Compound; Case; Method; Remark; Result
polar orthorhombic (Pca21) HfO2 with In on 12.5% of the cation sites and Ta on 12.5% of the cation sites; no applied stress, one quasirandom Hf24In4Ta4O64 supercell, single-domain homogeneous reversal by way of the T phase (P4_2/nmc); DFT (LDA); "not checked against measurements; the tetragonal structure is no minimum here, so the path may pass by others"; "transition-state energy for polarization switching, relative to the initial polar state 72.9 meV per formula unit; energy of the switched state referenced to the as-built state, dopants staying on the same sites 0.2 meV per formula unit; spontaneous polarization Ps (half the switched charge along c) 56.1 μC/cm²"
In-Ga-Zn oxide (amorphous, 10:1:1 metal atomic ratio); "In atom (bonded to 6 O; 2.64 Å from the defect) at interstitial H (charge +1; as a hydroxyl; nearest metals In at 2.6 Å, In at 2.6 Å, Ga at 2.7 Å, In at 3.1 Å and Zn at 3.2 Å)"; LAK on r2SCAN geometries; "such values missed their lab check, which had only other elements; a learned potential made the glass; the sign means little, as η is near 1"; ¹¹⁵In quadrupolar coupling constant C_Q 109 MHz
4H-CSi; F atom occupying a C lattice site adjacent to a C-on-Si antisite defect (FC–CSi), most stable geometry for each charge state; DFT-r2SCAN; not checked against measurements; "min eig(Pij), elastic dipole tensor, q = +2, EF − E_VBM = 0 (positive for expansion) -14.8 eV; middle principal elastic dipole moment at charge +2, Fermi level at VBM (sign convention: positive expands the crystal) -9.5 eV; elastic dipole tensor, max. principal value (q = +2, EF at VBM, > 0 for expansion) 9.4 eV"
decomposition of adsorbed HCOOH to adsorbed HCO and adsorbed OH on the Ru(10-11) surface; -; RPBE//rev-vdW-DF2; not checked against measurements; energy change of the surface reaction, each species adsorbed on its own -1.01 eV
a Ge dangling bond (backed by three Ge) near the interface of nitrided GeO2 on Ge(001); 0.9 Å into the Ge from interface 2, total charge 0, reaction: Ge• + H2 → Ge-H + H; r2SCAN+rVV10; "one path at one site in one model; the released atom ends up bonded, not free; not checked against measurements"; "barrier for the forward reaction 1.62 eV; Ea,rev 0.75 eV; energy difference between final and initial states, E_f − Ei 0.87 eV"
hydroxylated In2O3 (bixbyite) (111), 3.4 bridging OH/nm^2; reaction O-H* + Hf(NMe2)4 → O-Hf(NMe2)3* + HNMe2 (first ligand exchange), A = 1.78 nm² per surface cell; HSE06-D3(BJ)//r2SCAN+rVV10; not checked against measurements; "binding energy before reaction (negative if bound) -2.28 eV; energy change on going from the separated reactants to the separated products -1.95 eV; overall reaction energy at the best site found, separated reactants to separated products -2.16 eV; E_rxn with the gaseous product still adsorbed, relative to the separated reactants -2.22 eV; E_des of the gaseous product 0.27 eV"
zinc oxide ZnO; In atom occupying a Zn lattice site (InZn), charge state +1, free-carrier scattering neglected, defect concentration 1 × 10²⁰ cm⁻³; HSE06 (partly with r2SCAN force constants) + T-matrix and Boltzmann transport; "the same calculation in r2SCAN missed its lab check on dopants that give free carriers; the defect's scattering is probably a little low"; "300 K lattice thermal conductivity k⊥c 41.9 W m⁻¹ K⁻¹; κph(300 K) along c 42.2 W m⁻¹ K⁻¹"
subsurface interstitial H under the Rh(100) surface; 1.7 H atoms/nm², most stable site up to 2.15 Å deep; r2SCAN+rVV10 on rescaled rev-vdW-DF2 geometries; the same calculation in rev-vdW-DF2 missed its lab check on pure metals; "energy change per hydrogen atom absorbed from H2 gas (negative if energy is released) 0.31 eV; energy relative to the H adatom 0.95 eV"
amorphous SiO2 with 4.1 OH/nm²; "reaction [C4H9O3P]H* + Ru(EtCp)2 → [C4H9O3P]Ru(EtCp)* + EtCpH (Ru(EtCp)2 = bis(ethylcyclopentadienyl)ruthenium) at a full inhibitor layer of butylphosphonic acid (bound by BuPO3H2 + OH* → PC4H10O3* + H2O; 3.4 per nm²), A = 1.45 nm², P = 10 Pa"; transition-state theory on optB88-vdW//r2SCAN+rVV10; "not checked against measurements; an upper limit; assumes that the by-product leaves freely; from a constrained structure, not a true saddle; one patch of a glass that a learned potential made; the final products' energy is unknown; the slab has a lower form; with estimated vibrations"; "log10 of the site-normalized net reaction rate in s⁻¹ at 150 °C, with competing channels neglected -24.9; log10 of the site-normalized net reaction rate in s⁻¹ at 250 °C, with competing channels neglected -20.8; log10 of the site-normalized net reaction rate in s⁻¹ at 350 °C, with competing channels neglected -18.0"
wurtzite AlN co-doped with Li (16.7% of cation sites) and V (16.7% of cation sites); 0 GPa, Al32Li8V8N48 quasirandom supercell, single configuration; DFT-HSE06; "not checked against measurements; only r2SCAN+rVV10 found the lowest electronic state"; "lattice constant a 3.149 Å; unit-cell dimension along the c axis 4.957 Å"
gaseous pentaethoxotantalum (Ta(OEt)5); "C atom (bonded to 3 H and C; one of 5 alike), molecule in vacuo"; RPBE ΔSCF on r2SCAN+rVV10 geometries; its lab check passed, but lacked some of these elements; "C 1s XPS binding energy on the vacuum scale with single-line experimental calibration 290.28 eV; carbon 1s core-electron binding energy shift (ΔCEBE) from C bonded to 4 H in gaseous CH4 -0.56 eV"
amorphous ternary oxide containing indium and gallium in a mole ratio of 1 to 2; "O atom (bonded to 2 In and 2 Ga; to 2 In and 1 Ga without the defect; 2.96 Å from the defect) at interstitial H (charge -1; as a hydroxyl; nearest metals Ga at 2.3 Å, Ga at 2.5 Å, In at 2.7 Å, Ga at 2.9 Å and In at 3.1 Å)"; DFT-r2SCAN; "such values missed their lab check; a learned potential made the glass; metals trap two of the electrons, and in HSE06 such forms are almost never as stable as charge +1"; "NQCC C_Q for ¹⁷O 3.33 MHz; η (EFG) 0.85"
amorphous HfO2 with 6.7 OH per nm²; "reaction O-H* + HfCl4 → O-HfCl3* + HCl at a full inhibitor layer of ethanethiol (bound by EtSH + OH* → C2H5S* + H2O; 3.3 per nm²), 1.19 nm² cell, gas at 10 Pa"; transition-state theory on ωB97M-V//r2SCAN+rVV10; "not checked against measurements; from a constrained structure, not a true saddle; one patch of a glass that a learned potential made; the separated products may be too high; with estimated vibrations"; "log10 of the site-normalized net reaction rate in s⁻¹ at 150 °C, with competing channels neglected 4.0; log10 of the site-normalized net reaction rate in s⁻¹ at 250 °C, with competing channels neglected 4.1; log10 of the site-normalized net reaction rate in s⁻¹ at 350 °C, with competing channels neglected 4.1"
gas-phase ion-pair formation e⁻ + GaMe2(NiPr2) → GaMe(NiPr2)⁺ + CH3⁻ + e⁻; -; B2GP-PLYP-D3(BJ)//ωB97X-D3(BJ); not checked against measurements; thermochemical threshold Eth(0 K) 8.69 eV
otherwise H-covered Si(001)-2×1; "reaction GeH3* → GeH* + H2(g) (elimination from an adsorbed fragment; the group's H leaves with one of its own H atoms) at the two atoms of one dimer (Si-GeH3 and Si-H), 2.36 nm² cell"; ωB97M-V//r2SCAN+rVV10 with a CCSD(T) cluster correction; "not checked against measurements; the surface rearranged as it relaxed"; "reaction energy ΔEr to the isolated products 1.48 eV; reaction energy to the adsorbed products, before desorption 1.42 eV; E_des of the gaseous product 0.06 eV"
amorphous SiO2 capped with amorphous HfO2; "O atom (bonded to 3 Hf at 2.02 to 2.11 Å; 2.0 Å from the defect's centre; 3.4 Å into the amorphous HfO2 from the interface) at an O vacancy (charge +1; spin moment 1 μB; 2.7 Å into the amorphous HfO2 from the interface) in a stack"; r2SCAN ΔSCF on HSE06 geometries; "atoms' shifts narrowly missed their lab check; one small model of the interface; the mean of any spin-split line; includes a wider rearrangement of the stack"; O 1s core-level shift relative to the same atom in the defect-free structure 0.50 eV